DFT results

With HSE06 on r²SCAN geometries, we obtain for an O atom (bonded to 2 In and 2 Ga; to 1 In and 2 Ga without the defect; 2.58 Å from the defect) at an O vacancy holding one H (charge +1; as H on metal; the missing O was bonded to 1 In and 3 Ga; nearest metals Ga at 1.9 Å, Ga at 1.9 Å, Ga at 2.2 Å, In at 2.3 Å and Ga at 3.4 Å) in amorphous ternary oxide containing indium and gallium in a mole ratio of 1 to 2 (remark: such values missed their lab check; a learned potential made the glass) a ¹⁷O quadrupolar coupling constant C_Q of -1.35 MHz.
Calculations on a gain peak (mostly the antisymmetric C-H stretch of CH3 bonded to C; the lower in wavenumber of 2 such) in the infrared difference spectrum (after less before, reacting groups only, field normal to the surface, 20 cm-1 line width) of the step ZnEt2 → ZnEt* + Et* on clean Ru(0001) surface (computational cell 1.0 nm² in area) with r²SCAN+rVV10 (remark: such values missed their lab check in r2SCAN+rVV10; the product may have lower forms) yield a harmonic vibrational frequency of 3041 cm^-1.
Calculations on Si on In's site next to a vacancy of In in zinc-blende InP in F-43m (charge -1, spin 1/2, about C1 symmetry, nucleus: P with 4 In at 2.56 to 2.57 Å, 4.09 Å from the atom with the most spin) with PBEsol on HSE06 geometries yield a site spin magnetisation (Voronoi-cell integration) of 0.047 electrons.
Calculations on a Zn atom (bonded to 4 O; 3.69 Å from the defect) at an O vacancy (charge +2; the missing O was bonded to 4 Zn; nearest metals Zn at 2.2 Å, Zn at 2.4 Å, Zn at 2.5 Å, Zn at 2.8 Å and Zn at 3.5 Å) in amorphous In-Zn oxide (In:Zn = 1:3) with DFT-r2SCAN (remark: such values missed their lab check; a learned potential made the glass; the sign means little, as η is near 1) yield a nuclear quadrupole coupling constant C_Q of ⁶⁷Zn of -25.9 MHz and an asymmetry parameter η of the electric field gradient tensor of 0.95.
With PBE0-D3(BJ)//ωB97X-D3(BJ), we obtain for the gas-phase dissociative electron attachment e⁻ + SbH(iPr)2 → Sb(iPr)2 + H⁻ (remark: not checked against measurements) a thermochemical threshold at 0 K of 2.16 eV.
Calculations on an O atom (bonded to 2 Ga and 1 Zn; 3.56 Å from the defect) at interstitial H (charge +1; as a hydroxyl; nearest metals Zn at 2.5 Å, Ga at 2.5 Å, Ga at 2.6 Å, Zn at 2.6 Å and Ga at 2.7 Å) in non-crystalline In–Ga–Zn oxide with [In]:[Ga]:[Zn] = 1:4:1 with HSE06 on r²SCAN geometries (remark: such values missed their lab check; a learned potential made the glass) yield a ¹⁷O quadrupolar coupling constant C_Q of 6.48 MHz.
With RPBE//rev-vdW-DF2, we obtain for the reaction Ti(CH3CH(CH3)O)4* → Ti(CH3CH(CH3)O)3(CH3C(CH3)O)* + H* on Si-terminated C54-TiSi2(111) precovered with 17.6 Ti per nm² (slab area 1.82 × 10⁻¹⁴ cm² per cell) (remark: an adsorbed state may be short-lived; the surface itself rearranges; only an estimate, as no saddle converged) a barrier height from the adsorbed reactant to the transition state of 0.51 eV.
Calculations on an ordered monolayer of the alkene C8H7F9 (Si-H* + R-CH=CH2 → Si-CH2CH2R*, R = 1H,1H,2H,2H-perfluorohexyl) on Si(111), with one H on each top Si atom (3.13 molecules per nm², 2 per cell) with optB88-vdW on rev-vdW-DF2 geometries (remark: this kind of calculation missed its lab check; such changes were mostly too negative) yield a coating-induced work function change Δφ from the vacuum level shift under flat-band conditions of 0.33 eV.
Calculations on wurtzite ZnO with Na on 25% of the cation sites and In on 25% of the cation sites (stress-free, one quasi-random Zn24Na12In12O48 cell, single domain) with r²SCAN+rVV10 (remark: this method missed its lab check; uncertain, as one strain is very soft; functionals disagree widely) yield a piezoelectric coefficient d33 of 134.5 pm/V.
With PBEsol on r²SCAN geometries, we obtain for the recoil ejection of AlF from the surface of α-Al₂O₃(0001), initially bare, with O replaced by 2 F at 5.1 per nm² (kick away from the surface along its normal, on AlF as a whole incl. bridging ligands, 2 Al-O, 2 Al-F and 1 F-Al anchoring bonds, Al 1.70 Å below the topmost atom, 1.37 nm² cell, 0 K) (remark: not checked against measurements) an energy to remove a neutral AlF fragment to infinity without any relaxation of 12.38 eV.
Calculations on a rearranged form of hydroxylated tetragonal SrTiO3(001), SrO-ended, with OH that bridge two Sr and lattice OH, after replacing 0.8 OH per nm² by F (1.21 nm² cell) with r²SCAN+rVV10 (remark: from a provisional projection) yield an average ICOHP of the F-Sr bonds for added F coordinated to 2 Sr of -0.95 eV and an ICOBI_avg (F–Sr) for added F with 2 F–Sr bonds of 0.11.
With rev-vdW-DF2, we obtain for the band of the O-H stretch of weakly hydrogen-bonded OH bonded to Si (one mode per cell) at the reacting site before the step Si-O-H* + HfCl4 → Si-O-HfCl3* + HCl (earlier: SiCl4 binds at O-H and loses Cl as HCl, then H2O replaces the grafted group's Cl with OH, releasing HCl (three times)) on α-cristobalite SiO₂(101) surface with 4.9 single silanol groups per nm² (computational cell 1.6 nm² in area) (remark: such values missed their lab check in r2SCAN+rVV10) a harmonic vibrational frequency of 3616 cm^-1.
With DFT-r2SCAN, we obtain for the fluorine-on-oxygen substitutional defect in amorphous indium-gallium-zinc oxide (In:Ga:Zn molar ratio of 1:3:2) (where the removed O had bonds to Ga (1.84 and 2.01 Å) and Zn (1.98 and 2.16 Å)) (remark: a learned potential made the glass; not checked against measurements; one site in one model) a Fermi level, counted upwards from the conduction band minimum, at which the ion takes two electrons and parts into a neutral O vacancy and a distant ion (charge +1) of 0.29 eV.
With vdW-DF2, we obtain for SiMe3Cl adsorbed on bare WC(0001), ending in W (non-dissociative adsorption, θ = 1.14 nm⁻²) (remark: the same calculation in r2SCAN+rVV10 missed its lab check; at best metastable, as a reacted form is lower in r2SCAN+rVV10) an E_ads (negative for stable adsorption) of -0.45 eV.
Calculations on a C atom (bonded to H, 2 C and Mg; one of 4 alike) of intact adsorbed MgCp2 on bare GaN(10-10) (coverage 1.01 per nm²) with r²SCAN on r²SCAN+rVV10 geometries (remark: partly dissociated, with a bond stretched by over 18%) yield a ground-state q_Bader(C) of -0.24 e, a Bader atomic charge q(C) in the core-hole final state, hole charge counted of -1.32 e, a Bader electrons gained by the adsorbate upon core-hole creation (overestimates the charge transfer) of 0.27 and a CLS_max − CLS_min for C 1s over like atoms (initial state) of 0.17 eV.
With HSE06 on r²SCAN geometries, we obtain for a Ga atom (bonded to 4 O at 1.83 to 1.89 Å) in amorphous In-Ga oxide (In:Ga = 1:1) (defect-free, quenched sample 7) (remark: such values missed their lab check; a learned potential made the glass) a NQCC C_Q for Ga-71 of 14.7 MHz.